monoclinic Ta₂Sc₅B₁₂ in P2/m
functional: r²SCAN
net spin moment: 0.00 μB/atom

monoclinic PtMgCuO₄ in P2/m
functional: r²SCAN+rVV10
net spin moment: 0.00 μB/atom